- antifluorite Mg₂Si, uniaxially strained by +3% along [001], zero transverse strain: r²SCAN+rVV10 E_strained − E_unstrained 7.351 meV per atom, uniaxial stress (+ tensile, − compressive) 3.672 GPa